First-principles data

With r2SCAN-D4//ωB97X-D3(BJ), we obtain for the gas-phase dissociative electron attachment e⁻ + Zn(MeCp) → Zn + MeCp⁻ (remark: not checked against measurements) a thermochemical threshold energy at 0 K of -0.86 eV.